crystal  space group  case  functional  result
IrCa3C4  No. 12  Mössbauer hyperfine parameters of 193Ir  r²SCAN  Ir quadrupole splitting -9.86 mm/s; main component Vzz of the EFG tensor at Ir -63.7 ×10²¹ V/m²; ηQ(Ir) 0.14
Al3AuLa3  No. 12  Mössbauer hyperfine parameters of 197Au  r²SCAN  Au quadrupole splitting 1.77 mm/s; main component Vzz of the EFG tensor at Au 16.5 ×10²¹ V/m²; ηQ(Au) 0.28
MnIrZn2  Fm-3m  193Ir Mössbauer spectrum  r²SCAN  Ir quadrupole splitting -0.17 mm/s; main component Vzz of the EFG tensor at Ir -1.09 ×10²¹ V/m²; ηQ(Ir) 0.00
Bi2Au3RbCs2  No. 166  Mössbauer hyperfine parameters of 197Au  r2SCAN+rVV10  Au quadrupole splitting -4.25 mm/s; main component Vzz of the EFG tensor at Au -39.7 ×10²¹ V/m²; ηQ(Au) 0.25
AuY2Ca  No. 63  Mössbauer hyperfine parameters of 197Au  r²SCAN  Au quadrupole splitting 3.25 mm/s; main component Vzz of the EFG tensor at Au 28.0 ×10²¹ V/m²; ηQ(Au) 0.77
CoIrSi  P4/nmm  193Ir Mössbauer spectrum  r²SCAN  Ir quadrupole splitting -2.55 mm/s; main component Vzz of the EFG tensor at Ir -16.5 ×10²¹ V/m²; ηQ(Ir) 0.00
La2Ir2Pt2P3  I-4m2  193Ir Mössbauer spectrum  r²SCAN  Ir quadrupole splitting -1.98 mm/s; main component Vzz of the EFG tensor at Ir -12.8 ×10²¹ V/m²; ηQ(Ir) 0.20
IrNi2Sr  No. 59  Mössbauer hyperfine parameters of 193Ir  r²SCAN  Ir quadrupole splitting -2.02 mm/s; main component Vzz of the EFG tensor at Ir -12.7 ×10²¹ V/m²; ηQ(Ir) 0.46
AuCuV2  No. 99  Mössbauer hyperfine parameters of 197Au  r²SCAN  Au quadrupole splitting -1.50 mm/s; main component Vzz of the EFG tensor at Au -14.1 ×10²¹ V/m²; ηQ(Au) 0.00
Sc3Au  Pnma  197Au Mössbauer spectrum  r²SCAN  Au quadrupole splitting 0.88 mm/s; main component Vzz of the EFG tensor at Au 8.18 ×10²¹ V/m²; ηQ(Au) 0.26
ZnIr2Ge  No. 123  Mössbauer hyperfine parameters of 193Ir  r²SCAN  Ir quadrupole splitting -0.08 mm/s; main component Vzz of the EFG tensor at Ir -0.49 ×10²¹ V/m²; ηQ(Ir) 0.00
Y3Mg3RhCuAu  P-6  197Au Mössbauer spectrum  r²SCAN  Au quadrupole splitting 1.86 mm/s; main component Vzz of the EFG tensor at Au 17.5 ×10²¹ V/m²; ηQ(Au) 0.00
Ag6Au2Sb  Immm  197Au Mössbauer spectrum  r²SCAN  Au quadrupole splitting 0.31 mm/s; main component Vzz of the EFG tensor at Au 2.86 ×10²¹ V/m²; ηQ(Au) 0.22
Al3IrY3Ge2  No. 189  Mössbauer hyperfine parameters of 193Ir  r²SCAN  Ir quadrupole splitting 0.13 mm/s; main component Vzz of the EFG tensor at Ir 0.85 ×10²¹ V/m²; ηQ(Ir) 0.00
AuY4PTe2  No. 10  Mössbauer hyperfine parameters of 197Au  r2SCAN+rVV10  Au quadrupole splitting -2.68 mm/s; main component Vzz of the EFG tensor at Au -25.0 ×10²¹ V/m²; ηQ(Au) 0.25
ZnAu2Cu5  No. 139  Mössbauer hyperfine parameters of 197Au  r²SCAN  Au quadrupole splitting -0.15 mm/s; main component Vzz of the EFG tensor at Au -1.39 ×10²¹ V/m²; ηQ(Au) 0.00
Al3Au6Ca2  No. 167  Mössbauer hyperfine parameters of 197Au  r²SCAN  Au quadrupole splitting 2.18 mm/s; main component Vzz of the EFG tensor at Au 19.3 ×10²¹ V/m²; ηQ(Au) 0.62
AuPtNb2  No. 139  Mössbauer hyperfine parameters of 197Au  r²SCAN  Au quadrupole splitting -1.40 mm/s; main component Vzz of the EFG tensor at Au -13.2 ×10²¹ V/m²; ηQ(Au) 0.00
GaAuAg2Y4  No. 166  Mössbauer hyperfine parameters of 197Au  r²SCAN  Au quadrupole splitting 0.02 mm/s
AuPt2Mg6  No. 164  Mössbauer hyperfine parameters of 197Au  r²SCAN  Au quadrupole splitting 0.45 mm/s; main component Vzz of the EFG tensor at Au 4.25 ×10²¹ V/m²; ηQ(Au) 0.00
Zn3Ir4Nb  No. 123  Mössbauer hyperfine parameters of 193Ir  r²SCAN  Ir quadrupole splitting -0.59 mm/s; main component Vzz of the EFG tensor at Ir -3.75 ×10²¹ V/m²; ηQ(Ir) 0.29
InIrSc2  No. 123  Mössbauer hyperfine parameters of 193Ir  r²SCAN  Ir quadrupole splitting 1.24 mm/s; main component Vzz of the EFG tensor at Ir 8.05 ×10²¹ V/m²; ηQ(Ir) 0.00
Ir4Ho5Si10  No. 127  Mössbauer hyperfine parameters of 193Ir  r²SCAN  Ir quadrupole splitting -1.31 mm/s; main component Vzz of the EFG tensor at Ir -8.02 ×10²¹ V/m²; ηQ(Ir) 0.61
Zn8PtIr2  No. 65  Mössbauer hyperfine parameters of 193Ir  r²SCAN  Ir quadrupole splitting -1.20 mm/s; main component Vzz of the EFG tensor at Ir -6.88 ×10²¹ V/m²; ηQ(Ir) 0.92